DFT results

When CsGaOF2 (Pbcm, no. 57) is calculated with HSE06, the net magnetic moment is 0.00 μB/atom.
When Rh3InBi2 (P-6) is calculated with rev-vdW-DF2, the net magnetic moment is 0.00 μB/atom.
When GdYO3 (R-3, no. 148) is calculated with r2SCAN, the net magnetic moment is 0.00 μB/atom.
When ordered Mg0.75Cd0.25Se (P-43m, no. 215) is calculated with r2SCAN+rVV10, the net magnetic moment is 0.00 μB/atom.
We ran r2SCAN on Li8Cu16GaSi7 (Fm-3m, no. 225) and found that its net magnetic moment is 0.00 μB/atom.
When Zn2Sc2O5 (R3m) is calculated with r2SCAN, the net magnetic moment is 0.00 μB/atom.
We ran r2SCAN+rVV10 on NbOF (P6_3mc, no. 186) and found that its net magnetic moment is 0.00 μB/atom.
When MgHfB4 (P6/mmm, no. 191) is calculated with r2SCAN, the net magnetic moment is 0.00 μB/atom.
When LiSrCa4BiS2F10 (I4mm) is calculated with r2SCAN+rVV10, the net magnetic moment is 0.00 μB/atom.
When ordered In0.5Ga12.5N2 (R-3m, no. 166) is calculated with r2SCAN, the net magnetic moment is 0.00 μB/atom.
We ran rev-vdW-DF2 on Tl2PbO2 (Cm) and found that its net magnetic moment is 0.00 μB/atom.
We ran r2SCAN+rVV10 on AuAs2Te2 (R-3m, no. 166) and found that its net magnetic moment is 0.00 μB/atom.
We ran r2SCAN+rVV10 on MgAl3NOF12 (Cm, no. 8) and found that its net magnetic moment is 0.00 μB/atom.
We ran r2SCAN+rVV10 on CaSn2O4 (Imma, no. 74) and found that its net magnetic moment is 0.00 μB/atom.
When Ni6GeSi (Fm-3m) is calculated with r2SCAN, the net magnetic moment is 0.00 μB/atom.
We ran r2SCAN on NbV2Si (Ama2, no. 40) and found that its net magnetic moment is 0.23 μB/atom.